{"compound": "ZnHfN₂", "space_group": "I4̄2d, No. 122", "system": "+1.6% (001) biaxial strain", "method": "QSGW", "calculated smallest direct gap [eV]": 4.387}
{"compound": "Cu3NbSe3Te", "space_group": "R3m", "method": "WC", "mean electron effective mass [m_e]": 1.01}
{"compound": "SnGe₅", "space_group": "Imm2, No. 44", "system": "+4.5% biaxial strain parallel to (010), zero out-of-plane strain", "method": "HSEsol", "energy relative to the unstrained cell [meV/atom]": 47.92, "mean in-plane stress, positive in tension [GPa]": 6.376}
{"compound": "PbMg₂H₆", "space_group": "P4/mmm, No. 123", "method": "PET-OMAD-S (machine-learned potential)", "lowest optical phonon at the zone centre (negative if imaginary) [cm⁻¹]": -131.1}
{"compound": "TiTaC₂", "space_group": "P4mm, No. 99", "method": "DFT-HSE06", "calculated band gap [eV]": 0.00}
{"compound": "Cu₃AuIn₈", "space_group": "Pm3̄m, No. 221", "method": "DFT-PBEsol", "transverse speed of sound in a polycrystal [km/s]": 1.761, "elastic Debye temperature [K]": 212.7}
{"compound": "K₂NaLiTe₂", "space_group": "P4̄m2, No. 115", "method": "DFT-r2SCAN", "volume [Å³/atom]": 32.7}
{"compound": "Zn₂Cd₂Se₂TeS", "space_group": "P1, No. 1", "method": "HISS", "volume [Å³/atom]": 25.9}